Computed values

Q: What does HSE06 give for Cu1 Pt1 Y2 [No. 225]?
A: The formation energy per atom is -0.84 eV atom⁻¹.

Q: What does GW (G0W0 from HSE06) give for Cu2 In1 O4 Sc1 [No. 12]?
A: The theoretical band gap is 2.95 eV.